First-principles data

compound; space group; case; theory; remark; electron work function [eV]
MgNbCo2; -; (110) film, about 11 Å thick, with In for the outermost Mg; HSEsol; doubtful; 4.50
Pd2Ni2Zn3 (001) surface; R-3m, no. 166; 12.0-Å-thick slab; DFT (PBEsol); -; 4.70
SrAg2GaS4; -; thin (100)-oriented layer, slab thickness of about 10 Å, indexed in the ordered cell, S atoms nearest the surface replaced with Te; mBEEF; -; 5.98
YPdAs; Pnma; (100) surface, 13.9 Å film; HISS+SOC; -; 2.64
CeSbTe (100) surface; P4/nmm, no. 129; 8.6-Å-thick slab; DFT (PBEsol); -; 4.02
Zr8NO2; -; (10-10) film, about 12 Å thick (on the ordered crystal's own axes); DFT (PBEsol); -; 3.18
Ag2Cu3Al; -; thin (001)-oriented layer, slab thickness of about 13 Å, indexed in the ordered cell, Ag atoms nearest the surface replaced with Pt; DFT (r2SCAN); -; 4.94
AgCuHgSiS4 (100) surface; I-4, no. 82; 11.0-Å-thick slab; hybrid DFT (HSE06); doubtful; 5.81
Ti2Nb2CN3 (110) surface; P4mm, no. 99; 4.3-Å-thick slab; N12; -; 2.75
Pt3Al2 (10-11) surface; P63/mmc, no. 194; 8.8-Å-thick slab; hybrid DFT (HSE06); -; 4.82
Sc3Rh2; -; (0001) film, about 11 Å thick; DFT-LDA; -; 3.01
Au4InGa2; -; (10-11) film, about 11 Å thick (on the ordered crystal's own axes); N12; -; 4.16